Zn2STe (P3m1); r2SCAN; lattice constant a 4.068 Å; lattice constant c 6.688 Å; density 5.032 g/cm³; mean distance to the nearest neighbour 2.417 Å; mean distance from Zn to its 4 nearest neighbours 2.502 Å
Ga2Al2AsP3 (Fmm2); GFN1-xTB (tight binding); highest zone-centre vibration of the computed cell 389.5 cm⁻¹; energy of mixing from GaAlP2 and GaAlAs2 in the P-4m2 structure -20.68 meV/atom
Ga₂AlP₃ (P3m1); PBE+D4; calculated widest gap near the Fermi level 1.441 eV; calculated gap between filled and empty levels 1.441 eV
Co₂GeSi(001) surface (P2₁), 9.0 Å slab; LDA; calculated band gap 0.00 eV
Ge₂SiN₄ (I4̄2d); r²SCAN0; calculated widest gap near the Fermi level 5.280 eV; calculated gap between filled and empty levels 5.280 eV
γ-Ta₅Si₃, Sc(Ta) defect (8-fold site), 1-in-20 replacement; revTPSS; density of states within about 0.4 eV of the Fermi level 0.654 states/eV per atom
In₂GaAlAs₄ (R3m), neutral As(In) defect (site 1 of 2), 32-atom supercell; r2SCAN; mean outward shift of the defect site's first shell of neighbours -0.003 Å; largest shift of a host atom 0.037 Å
B1 HfN, neutral Va(N) defect, N-rich environment, 32 atoms per supercell; rev-vdW-DF2 (remark: doubtful: it includes the strain energy of another functional's geometry); defect formation energy 3.83 eV
MgZnCd₄O₆ (P3m1); PBE; volume 15.3 Å³/atom
SnGe₂(112̄0) surface (P3m1), 8.5-Å-thick slab passivated with hydrogen; PBE; ionization energy 4.45 eV
In₄Se₃S (C2/m), two-dimensional (2D) nanosheet, 1 monolayer; r²SCAN+D4 (remark: doubtful); ionization energy 6.35 eV
bcc Mo(110) surface, 8.9 Å slab; r2SCAN (remark: doubtful: it includes the strain energy of another functional's geometry); surface energy 3.06 J/m2; vs measured: Mo (Im-3m): mean surface energy 1.96 J/m² (at melting point)
AuBi₂ (Fm3̄m); r²SCAN+D4 (remark: doubtful); density of states within about 0.2 eV of the Fermi level 0.261 states/eV per atom
VNbO₄(100) surface (I4̄m2), 5.8 Å slab; PBEsol; net moment 0.26 μB/atom
PtNiSi₂(100) surface (Pmn2₁), 7.0 Å slab; PBEsol; surface energy 1.88 J/m2
BaScO₂I (C2/c), Te(I) defect, 1-in-6 replacement; r2SCAN (remark: doubtful: it includes the strain energy of another functional's geometry); substitution energy 2.29 eV
HfTiN(100) surface (Pmn2₁), 4.7 Å slab; PBE; work function 3.48 eV
TiTaCo₂Si₂(100) surface (Pmn2₁), 7.3 Å slab; rSCAN; work function 4.69 eV
Ge₅Si(100) surface (Imm2), 8.0-Å-thick slab passivated with hydrogen; HSE06; electron affinity 3.00 eV
WC-type NbN (P-6m2), neutral Nb vacancy, 36-atom cell, Nb-rich; r2SCAN; defect formation energy 3.77 eV
AgAlCl₄ (C2/m); PET-OMat-S+D3(BJ) (machine-learned potential); lowest optical phonon at the zone centre (negative if imaginary) 45.24 cm⁻¹
SnGe₂Te₃ (Cm); PBEsol; lattice constant a 7.402 Å; lattice constant b 12.81 Å; lattice constant c 4.278 Å; density 6.413 g/cm³; mean distance to the nearest neighbour 2.857 Å; mean distance from Te to its 6 nearest neighbours 3.041 Å
SnSi5N8 (R-3m), neutral O interstitial, 28-atom cell; HSE06@PBE; calculated widest gap near the Fermi level 3.552 eV; calculated gap between filled and empty levels 3.552 eV
GaAl₂Sb₃, (112̄0) thin film, film thickness ~9 Å, {110}-oriented with respect to the parent cubic axes, Bi in place of the outermost Sb; PBE+D3(BJ); calculated smallest direct gap 1.070 eV
TaNbP₂(010) surface (Cm), 8.4 Å slab; LDA; work function 4.91 eV
LaYNb₂O₈ (C2), neutral La(Nb) defect (site 2 of 2), 24-atom supercell; PBEsol; net spin moment of the cell 2 μB; largest spin moment on one atom 0.346 μB
PdNi (R-3m), In substituting for Pd, 12.5% In; LDA; density of states within about 0.4 eV of the Fermi level 1.406 states/eV per atom; spin polarisation near the Fermi level -50.80 %; largest spin moment on one atom 0.649 μB
Ti₂NbN₃ (Immm); PBE; volume 10.0 Å³/atom
anatase (TiO₂), neutral Va(O) defect, O-rich environment, 30 atoms per supercell; PBEsol; defect formation energy 5.00 eV
ε-FeSi, Co(Fe) defect, with 12.5% cobalt; PBEsol; largest spin moment on one atom 0.202 μB
TaNbN₂ (Imm2); PET-OMat-S (machine-learned potential); volume 11.0 Å³/atom
GaAlO3 (R32); SevenNet-l3i5 (machine-learned potential); volume 9.4 Å³/atom